Calculations on orthorhombic potassium yttrium hafnium oxide KYHf2O6 in #38 (with the lattice vectors of KLaHf2O6) with HSE06 yield a calculated Eg of 5.61 eV.